DFT results

We ran PBEsol on the S-doped Σ9 (221)[1-10] symmetric tilt grain boundary in bcc Mo (1.12 solute atoms per nm²) (remark: the same calculation in r2SCAN missed its lab check) and found that its min. E_seg, E(most stable segregation site) − E(most stable site in bulk Mo) is -2.39 eV.